Simulation summary

hexagonal ZrN (P63/mmc), +1.5% uniaxial strain along [11-20], other dimensions held | AM05 | density of states within about 0.2 eV of the Fermi level: 0.256 states/eV per atom
monoclinic NiHfSi4 (P2/c), at 6 GPa | GGA-PBE | density of states within about 0.4 eV of the Fermi level: 0.324 states/eV per atom